Calculated properties

rhombohedral BaRbCl3 (R-3) | DFT (PBEsol) (remark: doubtful: two programs disagree under PBEsol) | hole eff. mass (directional harmonic avg.) 5.010 m₀